Simulation summary

Formula	System	Functional	Remark	Solution energy (taking up NH3 and giving off H2O) [eV per N]
a free-standing (101) film of 6 cation layers cut from tetragonal (P42/nmc) HfO2	indexed on a 3.6 × 3.6 × 5.2 Å cell, with 2 H2O taken up on each face, doped with 2 N for O and 1 O vacancy per 45 Å² cell, dopants in the middle layers	one-shot HSE06 on r²SCAN+rVV10 orbitals and geometries	not checked against measurements	2.315